{"compound": "ordered Mg0.75Hg0.25Te", "space_group": "P-43m", "system": "lithium-for-mercury substitution, in the growth that favours it most", "method": "r2SCAN+rVV10 with HSE06 band edges", "remark": "further charges may be stable", "defect formation energy ΔH_D,q (q = +1, E_F = E_V) [eV]": 1.35, "defect formation energy ΔH_D,q (q = 0, E_F = E_V) [eV]": 1.05, "defect formation energy ΔH_D,q (q = -1, E_F = E_V) [eV]": 1.40}
{"compound": "Sm2(CN2)3", "space_group": "C2/m", "system": "(100) surface, N-terminated, with C beneath", "method": "r2SCAN", "shift of the outer N atoms toward the vacuum, relative to the slab midplane [Å]": -0.11}
{"compound": "matlockite-type CaIF", "method": "r2SCAN+rVV10", "mean atomic volume [A^3/atom]": 23.9}
{"compound": "C6H5Ag2BrO5S", "space_group": "P2_1/c", "method": "HSE06", "calculated band gap of the monolayer [eV]": 3.81}
{"compound": "theta-Al2O3", "system": "complex of a fluorine-for-oxygen substitution and a nitrogen-for-oxygen substitution", "method": "r2SCAN", "(1+/2+) double donor level above the valence band [eV]": -0.28, "(0/1+) donor level above the valence band [eV]": 1.09, "(2-/0) transition level above the valence band [eV]": 5.68}
{"compound": "zinc-blende Ge0.5Si0.5", "space_group": "F-43m", "system": "magnesium-for-germanium substitution", "method": "r2SCAN with HSE06 band edges", "(1-/0) acceptor level above the valence band [eV]": 0.39, "(1-/0) acceptor level below the conduction band [eV]": 0.71, "(2-/1-) double acceptor level above the valence band [eV]": 0.81, "(2-/1-) double acceptor level below the conduction band [eV]": 0.28}
{"compound": "AlGeO3", "space_group": "P-31m", "system": "carbon-for-oxygen substitution", "method": "r2SCAN with HSE06 band edges", "(1-/0) acceptor level above the valence band [eV]": 3.15, "(1-/0) acceptor level below the conduction band [eV]": 1.89, "(2-/1-) double acceptor level above the valence band [eV]": 4.08, "(2-/1-) double acceptor level below the conduction band [eV]": 0.95}
{"compound": "Sn4Te5", "space_group": "P-3m1", "system": "(10-10) surface, SnTe2-terminated, with SnTe2 beneath", "method": "r2SCAN+rVV10", "electron work function [eV]": 4.75}
{"compound": "CaMg(AsO4)F", "space_group": "C2/c", "system": "chlorine-for-oxygen substitution, site 8f at 0.18 0.44 0.92", "method": "r2SCAN with HSE06 band edges", "E_ZPL (hole capture, initial charge -1) [eV]": 3.86, "reorganisation energy λ for hole capture by a centre of charge -1 [eV]": 1.50, "mean phonon energy E_ph for capture of a hole by the -1 charge state [meV]": 61, "lower bound on the HR factor for hole capture at charge -1": 24.7, "classical hole capture barrier (q = -1) [eV]": 0.93, "photoluminescence peak energy for radiative recombination of a valence-band hole with the defect in charge state -1 [eV]": 2.36}
{"compound": "LiCaYBr6", "space_group": "P-31c", "system": "antisite yttrium on the calcium sublattice, in the growth that favours it most", "method": "r2SCAN+rVV10 with HSE06 band edges", "remark": "further charges may be stable", "defect formation enthalpy with the Fermi energy at midgap [eV]": -0.97}
{"compound": "Bi4V2O11", "space_group": "P-1", "system": "europium-for-bismuth substitution, site 2i at 0.25 0.47 0.66", "method": "r2SCAN with HSE06 band edges", "number of unpaired electrons (q = 0)": 6, "number of unpaired electrons (q = -1)": 7}
{"compound": "Mo0.75Ir0.25O2", "space_group": "P4_2/mnm", "system": "random solid solution", "method": "r2SCAN+U", "mean Mo–O NN distance [Å]": 2.03, "mean Ir–O NN distance [Å]": 2.01}